Computed values

PBEsol gives Sr2SnNbO6 [Pmm2] a mean atomic volume of 13 Å³ per atom.
PBEsol predicts that ErSbO<sub>4</sub> [I-4m2] has a mean atomic volume of 15 Å³ per atom.